Calculated properties

SrLaGaGe (space group Amm2) was studied in r²SCAN, where its permittivity at 633 nm (ε1) equals 7.7 and its permittivity at 633 nm (ε2) equals 15.
Within r²SCAN, Rh₉Si₂Y₃Zr₃ (space group P6̄2m, #189) is found to have a permittivity at 633 nm (ε1) of -0.94 and a permittivity at 633 nm (ε2) of 19.
Within r²SCAN, GaIn₂Sn₂Zn (space group Ibam, #72) is found to have a permittivity at 633 nm (ε1) of -35 and a permittivity at 633 nm (ε2) of 41.
Ag₃Ca₃In₈ (space group Immm, #71) was studied in r²SCAN, where its permittivity at 633 nm (ε1) equals -5.7 and its permittivity at 633 nm (ε2) equals 28.
Within r²SCAN, CuMg₃Rh₂ (space group P4/mmm, #123) is found to have a permittivity at 633 nm (ε1) of -11 and a permittivity at 633 nm (ε2) of 17.
Rh₃Ru₃Ta₂ (space group Pmmm, #47) was studied in r²SCAN, where its permittivity at 633 nm (ε1) equals 8.3 and its permittivity at 633 nm (ε2) equals 29.
Within r²SCAN, Ag₂Pd₄Pt₅ (space group C2/m, #12) is found to have a permittivity at 633 nm (ε1) of -16 and a permittivity at 633 nm (ε2) of 20.
TiNi5Al2 (space group I4/mmm) was studied in r²SCAN, where its permittivity at 633 nm (ε1) equals -4.1 and its permittivity at 633 nm (ε2) equals 34.
Within r²SCAN, AgCaGa₂Pt (space group P4/nmm, #129) is found to have a permittivity at 633 nm (ε1) of -13 and a permittivity at 633 nm (ε2) of 13.
Within r²SCAN+rVV10, CaRhY (space group I4mm, #107) is found to have a permittivity at 633 nm (ε1) of -6.1 and a permittivity at 633 nm (ε2) of 12.
Within r²SCAN, CCr₂ (space group Pnnm, #58) is found to have a permittivity at 633 nm (ε1) of -3.2 and a permittivity at 633 nm (ε2) of 29.
Ga₄LaRh (space group Pmma, #51) was studied in r²SCAN, where its permittivity at 633 nm (ε1) equals 3.4 and its permittivity at 633 nm (ε2) equals 35.
Within r²SCAN, BiC₂PbSc₄ (space group P6̄m2, #187) is found to have a permittivity at 633 nm (ε1) of 0.88 and a permittivity at 633 nm (ε2) of 18.
Within r²SCAN, CCa₂Ir (space group P4/mmm, #123) is found to have a permittivity at 633 nm (ε1) of 0.39 and a permittivity at 633 nm (ε2) of 8.7.
Within r²SCAN, AcAu₂In₂ (space group I4/mmm, #139) is found to have a permittivity at 633 nm (ε1) of -5.9 and a permittivity at 633 nm (ε2) of 17.
Zr2GaBi3 (space group P-4m2) was studied in r²SCAN, where its permittivity at 633 nm (ε1) equals 14 and its permittivity at 633 nm (ε2) equals 20.
Within r²SCAN, Sr3Ca3Zn4 (space group Amm2) is found to have a permittivity at 633 nm (ε1) of -11 and a permittivity at 633 nm (ε2) of 7.1.
Mg5Ga3 (space group Fmmm) was studied in r²SCAN, where its permittivity at 633 nm (ε1) equals -26 and its permittivity at 633 nm (ε2) equals 27.
Ca2LaSn (space group P4/mmm) was studied in r²SCAN, where its permittivity at 633 nm (ε1) equals 2.4 and its permittivity at 633 nm (ε2) equals 15.
GaGe₄La₂Pt₃ (space group P4̄m2, #115) was studied in r²SCAN, where its permittivity at 633 nm (ε1) equals 1.3 and its permittivity at 633 nm (ε2) equals 18.
Within r²SCAN, Sc3MgRu2 (space group P4/mmm) is found to have a permittivity at 633 nm (ε1) of 1.3 and a permittivity at 633 nm (ε2) of 16.
Within r²SCAN, AlGaIr₄Sc₂ (space group P4/mmm, #123) is found to have a permittivity at 633 nm (ε1) of 3.0 and a permittivity at 633 nm (ε2) of 29.
CuPdTiZn (space group F4̄3m, #216) was studied in r²SCAN, where its permittivity at 633 nm (ε1) equals -0.31 and its permittivity at 633 nm (ε2) equals 15.
Ta2WRh (space group P4/mmm) was studied in r²SCAN, where its permittivity at 633 nm (ε1) equals 5.4 and its permittivity at 633 nm (ε2) equals 40.
Cu₂IrSc₆ (space group Immm, #71) was studied in r²SCAN, where its permittivity at 633 nm (ε1) equals -1.3 and its permittivity at 633 nm (ε2) equals 21.
Bi₂CuNi (space group P3̄m1, #164) was studied in r²SCAN, where its permittivity at 633 nm (ε1) equals -15 and its permittivity at 633 nm (ε2) equals 22.
Within r²SCAN, Rh2Ti4S9 (space group P-3c1) is found to have a permittivity at 633 nm (ε1) of 0.91 and a permittivity at 633 nm (ε2) of 12.
Within r²SCAN, Ga₂Pd₄Sc₃ (space group C2/m, #12) is found to have a permittivity at 633 nm (ε1) of -3.3 and a permittivity at 633 nm (ε2) of 11.
Mg₃NbPd₁₂ (space group P4/mmm, #123) was studied in r²SCAN, where its permittivity at 633 nm (ε1) equals -7.5 and its permittivity at 633 nm (ε2) equals 26.
Ta6Ni16Ge7 (space group Fm-3m) was studied in r²SCAN, where its permittivity at 633 nm (ε1) equals -0.58 and its permittivity at 633 nm (ε2) equals 27.
BLaRu₂Sn₂ (space group P4/mmm, #123) was studied in r²SCAN, where its permittivity at 633 nm (ε1) equals 6.2 and its permittivity at 633 nm (ε2) equals 14.
Within r²SCAN, Hf₅N₆Zr (space group C2/m, #12) is found to have a permittivity at 633 nm (ε1) of -17 and a permittivity at 633 nm (ε2) of 1.8.